First-principles data

| crystal | case | functional | shortest O–Mo bond length between adsorbate and surface [Å] | C–H bond distance in the adsorbate [Å] | C–O bond distance in the adsorbate [Å] |
|---|---|---|---|---|---|
| CH3O adsorbed on Mo(321) with an Br precoverage of 6.3 nm⁻² | 1.11 nm² of surface per periodic cell | rev-vdW-DF2 | 2.05 | 1.10 | 1.43 |